First-principles data

| Crystal | Space group | Case | Method | Remark | Result |
|---|---|---|---|---|---|
| CH3NHCH/Cu(111) | - | - | rev-vdW-DF2 | this method missed its lab check | formation energy relative to CH4(g), NH3(g) and H2(g) 2.72 eV |
| gas-phase diatomic ReBr dissociating to Re + Br | - | - | PBE0-D3(BJ)//ωB97X-D3(BJ) | not checked against measurements; includes a large, rough spin-orbit shift; a ground state's spin is unsure | dissociation energy at 0 K 2.89 eV |
| nonpolar orthorhombic Pbcn HfO2 co-doped with 12.5 cat.% Gd and 6.25 cat.% Ti and charge-compensated by vacancies on 3.12% of the oxygen sites | - | fully relaxed Hf26Gd4Ti2O62 supercell, one special quasi-random structure | HSE06 on r2SCAN+rVV10 geometries | not checked against measurements; the polar phase is strongly distorted; 4f levels left out | highest occupied level relative to that of the polar Pca2_1 phase, aligned at the anions -0.29 eV; E_CBM − E_CBM(polar Pca21 phase), aligned at the anions 0.05 eV |
| reaction 5 Al(CH3CH(CH2)CH3)3(g) + 2 Ni(CH2CHCH2)2(g) → Ni2Al3(s) + 2 Al(CH3CH(CH2)CH3)2(CH2CHCH2)(g) + 11 CH3C(CH2)CH3(g) + 2 CH3CCH(g) + 13/2 H2(g) | - | - | ωB97M(2) with measured sublimation enthalpies and rev-vdW-DF2's formation energy of the solid | the same calculation in ωB97M-V missed its lab check | change in enthalpy on reaction, ΔH, at 298 K 7.88 eV |
| methylated amorphous SiO2 with 2.8 Si-CH3/nm² and 1.4 OH/nm² (model of SiOCH) | - | bis(cyclopentadienyl)ruthenium adsorbed on a full inhibitor layer of (dimethylamino)trimethylsilane (bound by SiMe3(NMe2) + H* → SiC3H9* + C2H7N; 0.7 per nm²), at a gas pressure of 10 Pa, in a 1.45 nm² simulation cell | transition-state theory on HSE06-D3(BJ)//r2SCAN+rVV10 | not checked against measurements; one patch of a glass that a learned potential made; the slab may have a lower form; with estimated vibrations | log10 of the equilibrium site occupancy (fraction of sites) by the intact molecule at 250 °C, neglecting reactions -6.4 |
| amorphous Ga2O3 | - | O atom (bonded to 3 Ga; 3.47 Å from the defect) at an O vacancy (charge 0; the missing O was bonded to 3 Ga; nearest metals Ga at 1.6 Å, Ga at 1.6 Å, Ga at 3.0 Å, Ga at 3.1 Å and Ga at 3.8 Å) | DFT (r2SCAN) | such values missed their lab check; a learned potential made the glass; the sign means little, as η is near 1 | ¹⁷O C_Q -5.36 MHz; electric-field-gradient (EFG) asymmetry η 1 |
| gas-phase dissociation GaMe2(dmp) → GaMe(dmp) + CH3 | - | dmp: 3-dimethylaminopropyl | ωB97M-V//ωB97X-D3(BJ) | not checked against measurements | dissociation energy at 0 K 3.35 eV |
| 2H-tungsten diselenide | - | Au in an interstitial position (Au_i), at the chemical-potential limit giving the lowest formation energy, Δμ(Au) = 0 eV (elemental reference) | r2SCAN+rVV10 with HSE06 band edges | a lower state may be missing; not checked against measurements | formation energy at the VBM for charge state +1 2.19 eV; formation energy at the VBM for charge state 0 3.26 eV; formation energy at the VBM for charge state -1 4.44 eV; formation energy with the Fermi level at midgap 2.94 eV |
| hexagonal tantalum disilicide | P6222 | random distribution of silicon vacancies, concentration 9% on the silicon sublattice, 5.8 per 100 sites overall, frozen ions, orientationally averaged | LDA + Kubo-Greenwood on PBEsol geometries | not checked against measurements | residual resistivity ρ_0 165 μΩ·cm; ratio of residual resistivity ρ_0 to defect content 28 μΩ cm per % of sites |
| bare W(110) | - | C atom (in C6H5S; bonded to H and 2 C, and to 2 W of the surface) of reacted PhSH (split into C6H5S (on W) and H (on W)), coverage 0.88 per nm² | r2SCAN ΔSCF on r2SCAN+rVV10 geometries | not checked against measurements; other products may be lower | core-level C 1s binding-energy shift (relative to C bonded to H and 2 C in gaseous PhSH, 1.39 and 1.39 Å from its heavy neighbours, after adding the adsorbate-free surface's work function) -0.56 eV; initial-state part of the C 1s shift (relative to C bonded to H and 2 C in gaseous PhSH, 1.39 and 1.39 Å from its heavy neighbours, after adding the adsorbate-free surface's work function) 2.23 eV; final-state (screening) part of the C 1s shift (relative to C bonded to H and 2 C in gaseous PhSH, 1.39 and 1.39 Å from its heavy neighbours, after adding the adsorbate-free surface's work function) -2.79 eV |
| the gas-phase reaction RhCp(C4H6) → RhCp + butadiene | - | C4H6: butadiene | ωB97M-V//PBE0-D3(BJ) in PySCF | not checked against measurements; unsure, as CCSD(T) disagrees | bond dissociation energy at 298 K (as an enthalpy) 301.3 kJ/mol |
| amorphous TiO2 with 4.1 OH per 100 Å² of surface | - | reaction [C4H10O3P]H* + HfCl4 → [C4H10O3P]HfCl3* + HCl at a full inhibitor layer of butylphosphonic acid (bound by BuPO3H2 + OH* → PC4H10O3* + H2O; 3.4 per nm²), 1.46 nm² supercell | optB88-vdW//r2SCAN+rVV10 | not checked against measurements; an unconfirmed saddle; one patch of a glass that a learned potential made | apparent barrier (transition state vs. separated reactants) -0.75 eV; activation energy from the adsorbed state 0.82 eV |
| Si(100)-(2×1):H (one H on each dimer atom) with 6.8 H per nm² replaced by F | - | reaction H(surface) + 1/2 F2(g) → F(surface) + 1/2 H2(g), 1.18 nm² surface cell | HSE06//r2SCAN+rVV10 | r2SCAN+rVV10 missed its lab check on metals | mean ΔE_rxn from zero up to this coverage -3.69 eV |
| reaction Nb(CH3O)5(g) + 8 SiH2I2(g) → NbSi2(s) + 5 SiI3OCH3(g) + SiH3I(g) + 13/2 H2(g) | - | - | rev-vdW-DF2 | this method missed its lab check, putting depositions too far uphill | ΔE_elec of reaction -3.35 eV; reaction free energy at 200 °C with each gas at 1 bar -4.79 eV; reaction free energy at 300 °C with each gas at 1 bar -5.07 eV; reaction free energy at 400 °C with each gas at 1 bar -5.36 eV |
| wurtzite-structure ZnO | - | (0001) film, +3% biaxial strain, single-domain | DFT (r2SCAN) | not checked against measurements | piezoelectric stress constant e33 1.77 C m⁻²; piezoelectric stress constant e31 -0.38 C m⁻²; piezoelectric stress constant e15 -0.38 C m⁻²; e31,eff of a substrate-clamped thin film -1.52 C m⁻² |
| gaseous W(PF3)4 | - | - | PBE0-D3(BJ) | - | dipole moment 3.85 D; highest occupied molecular orbital (HOMO) energy -7.22 eV; computed energy difference between the LUMO and the HOMO 3.72 eV; E_ZPVE 113.6 kJ/mol; S⦵(298 K) 612 J/(mol K); harmonic frequency of the strongest IR band 877 cm⁻¹ |
| gas-phase reaction MoH2Cp2 + Si(OH)(NH2)3 → MoH2(OSi(NH2)3)Cp + CpH | - | second reactant: a molecular model of a silanol on nitride; surface modeled: silicon nitride | transition-state theory with Eckart tunneling on PBE0-D3(BJ)//ωB97X-D3(BJ) | not checked against measurements | log10 k at 100 °C (high-pressure limit, k in cm³ molecule⁻¹ s⁻¹) -37.1; log10 k at 200 °C (high-pressure limit, k in cm³ molecule⁻¹ s⁻¹) -32.8; log10 k at 300 °C (high-pressure limit, k in cm³ molecule⁻¹ s⁻¹) -29.9; log10 k at 400 °C (high-pressure limit, k in cm³ molecule⁻¹ s⁻¹) -27.9 |
| a single Co adatom on Co(0001) with Mg in a quarter of its top layer | - | - | RPBE | the added element's arrangement is assumed | distance to the closest Co atom at the energetically most favorable site 2.29 Å; elevation above the unadsorbed surface's outermost atom at the energetically lowest site 0.83 Å; Bader charge at the preferred adsorption site -0.43 e; adatom local spin magnetic moment, magnitude, by Hirshfeld analysis at the energetically most favourable site 2.10 μ_B |
| HfO2(-111) (monoclinic, clean surface) | - | O atom (bonded to H and C, and to Hf of the surface; donating an H bond to O) of intact adsorbed acetylacetone (enol), θ = 0.76 nm⁻² | r2SCAN+rVV10 | at best metastable, as a reacted form is lower | length of the O–H bond 1.01 Å; length of the O–C bond 1.46 Å; O–Hf(surf) bond length 2.23 Å; H-bond distance between its own H and the accepting O atom 1.61 Å; z coordinate relative to the highest non-hydrogen atom of the slab without adsorbate 1.2 Å |
| gas-phase reaction AlH3(NH2Me) → AlH3 + MeNH2 | - | - | a collision-limit estimate on ωB97M-V//PBE0-D3(BJ) | not checked against measurements | log₁₀ of the upper-bound high-pressure-limit rate coefficient in s⁻¹ at 200 °C 3.2; log₁₀ of the upper-bound high-pressure-limit rate coefficient in s⁻¹ at 300 °C 5.6; log₁₀ of the upper-bound high-pressure-limit rate coefficient in s⁻¹ at 400 °C 7.3 |
| gas-phase electron-impact dissociative ionization e + CHBr2 → CBr2⁺ + H + 2e | - | - | CCSD(T)//ωB97X-D3(BJ) | not checked against measurements | thermodynamic threshold energy at 0 K 12.51 eV |
| zinc blende SiGe | - | Fe in an interstitial position (Fe_i), an ordered alloy, charge +1, spin 3/2, about C3v symmetry, nucleus: Ge with 4 Si at 2.40 to 2.44 Å and 1 Fe at 2.84 Å, 2.84 Å from the atom with the most spin, mean of 3 alike | DD-PBE0 on HSE06 geometries | - | spin-up minus spin-down electron count in the atom's Voronoi cell -0.013 electrons |
| HfSi(210) surface reaction CHNH2* → CHNH* + H* (Si-terminated slab, cell edges b < c < a) | - | - | rev-vdW-DF2 | this method missed its lab check | barrier height from the adsorbed reactant to the transition state 1.38 eV |
| tetragonal lead titanium oxide | P4mm | Pb-site Ru (RuPb) | DFT (r2SCAN) | the spin is unsure | number of unpaired electrons (q = +4) 0.0; number of unpaired electrons (q = +1) 3; number of unpaired electrons (q = 0) 2; number of unpaired electrons (q = -1) 1; number of unpaired electrons (q = -2) 0.0; Ru site-projected magnetic moment inside the PAW augmentation sphere, defect charge +1 2.37 μ_B |
| YF3 (010) | - | reaction Y(C2H5)2* + F* → Y vacancy + YF(C2H5)2(g) at a top Y atom (originally bonded to 8 F), 1.66 nm² surface cell | RPBE//r2SCAN+rVV10 | not checked against measurements | E_des of the etch product 2.42 eV |
| bare TiN(100) | - | reaction [C5H7O2]* + Ru(dmbd)(CO)3 → [C5H7O2]Ru(dmbd)(CO)2* + CO (Ru(dmbd)(CO)3 = tricarbonyl(2,3-dimethylbutadiene)ruthenium) at a full inhibitor layer of acetylacetone (enol) (bound by Hacac → C5H7O2* + ½ H2; 3.4 per nm²), 1.78 nm² cell | r2SCAN+rVV10 | not checked against measurements; from a constrained structure, not a true saddle | apparent barrier (transition state vs. separated reactants) 4.85 eV |
| cubic hafnium mononitride | Fm-3m | randomly distributed substitutional O on N sites, 5.8 defects per 100 lattice sites, i.e. 12% of the N sublattice | DFT (PBEsol) | - | Fermi-level DOS per atom 0.30 states/(eV atom) |
| Ru | P63/mmc | solute Si on the (0001) surface, unreconstructed, with the A step (close-packed, with a square microfacet), on the vicinal (01-19) surface with terraces 10.5 Å wide on average, between A and B steps in turn, one Si per 8.1 Å of step | r2SCAN+rVV10 on rescaled PBEsol geometries | not checked against measurements | step binding energy (most stable step site vs. most stable terrace site, positive if the step is favored) 0.41 eV; step energy change Δβ per unit length (Si moved from terrace to step) -50 meV/Å; log10 of the step-to-terrace site occupancy ratio (most stable site of each, dilute Boltzmann estimate at 25 °C) 6.9; log10 of the step-to-terrace site occupancy ratio (most stable site of each, dilute Boltzmann estimate at 200 °C) 4.3; log10 of the step-to-terrace site occupancy ratio (most stable site of each, dilute Boltzmann estimate at 400 °C) 3.0 |
| the gas-phase dissociation SiH2(NSi2H6) → SiH2 + NSi2H6 | - | - | r2SCAN-D4//ωB97X-D3(BJ) | not checked against measurements | dissociation energy at 0 K 3.83 eV |
| RhOBr2 → RhOBr + Br (gas phase) | - | - | PBE0-D3(BJ)//ωB97X-D3(BJ) | not checked against measurements | dissociation energy at 0 K 2.45 eV |
| ZB indium(III) phosphide | - | P-site Ga (GaP), total spin moment of 0 μB in the +4 charge state and 1 μB in the +3 charge state, with a metastable structure in the +3 charge state | DD-r2SCAN | it has rearranged away from the named sites; one charge is never the lowest (negative U) | trap level E_t − E_v (4+/3+) 0.33 eV; trap depth E_c − E_t (4+/3+) 1.15 eV |
| amorphous InGaZnO4 (a-InGaZnO4) | - | O atom (neighbours Ga at 1.88 Å (which has 4 O), Zn at 1.96 Å (4 O), In at 2.11 Å (5 O), In at 2.19 Å (5 O); 3.05 Å from the defect) at an O vacancy holding one H (charge +1; as H on metal; the missing O was bonded to 1 In, 1 Ga and 1 Zn; nearest metals Zn at 1.9 Å, Ga at 2.0 Å, In at 2.2 Å, Ga at 2.6 Å and Ga at 2.9 Å) | HSE06 ΔSCF on r2SCAN geometries | not checked against measurements; a learned potential made the glass; without the cell's charged background, about 0.2 eV higher per unit of positive charge | O 1s core-level shift (CLS) from the mean O binding energy in the pristine film 0.01 eV |